r²SCAN with HSE06 band edges predicts that a Se dopant on a P site (Se(P)) in HgP2 in Pna21, no. 33 (Wyckoff site 4a, x = 0.01, y = 0.73, z = 0.15) has an emission width at 300 K (hole capture at charge -1) of 0.39 eV.

r²SCAN with HSE06 band edges gives a Ca monovacancy (V(Ca)) in two-layer pseudowollastonite (calcium metasilicate) in C2/c, no. 15 (Wyckoff site 4c, atomic coordinates 0.25, 0.25, 0) (remark: further charges may be stable) an emission width at 300 K (electron capture at charge -1) of 0.86 eV.

r²SCAN with HSE06 band edges predicts that a Si monovacancy (V(Si)) in 9R-barium metasilicate (Wyckoff site 6c, atomic coordinates 0, 0, 0.38) has an emission width at 300 K (electron capture at charge -3) of 0.63 eV.

r²SCAN with HSE06 band edges gives a Ti dopant on an Al site (Ti(Al)) in strontium dialuminate (SrAl4O7) in C2/c, no. 15 (Wyck. 8f, x/a = 0.17, y/b = 0.09, z/c = 0.79) an emission width at 300 K (hole capture at charge 0) of 0.86 eV.

r²SCAN+rVV10 with HSE06 band edges predicts that a Cs monovacancy (V(Cs)) in Cs2CdSn3Se8 in P212121, no. 19 (Wyckoff site 4a, x = 0.25, y = 0.88, z = 0.05) (remark: further charges may be stable) has an emission width at 300 K (electron capture at charge 0) of 0.43 eV.

r²SCAN with HSE06 band edges predicts that a Li monovacancy (V(Li)) in lithium oxide (Li2O) in Pnma, no. 62 (Wyckoff site 4c, atomic coordinates 0.01, 0.25, 0.16) (remark: further charges may be stable) has an emission width at 300 K (electron capture at charge 0) of 0.81 eV.

r²SCAN with HSE06 band edges gives a Na dopant on a Ca site (Na(Ca)) in Ca2(Se2O5)(SeO3) in P-1, no. 2 (2i Wyckoff site with reduced coordinates (0.21, 0.34, 0.04)) an emission width at 300 K (electron capture at charge 0) of 0.71 eV.

r²SCAN+rVV10 with HSE06 band edges predicts that Ni on Ga's site in InGaAlSb3 in Imm2 has an emission width at 300 K (hole capture at charge -2) of 0.18 eV.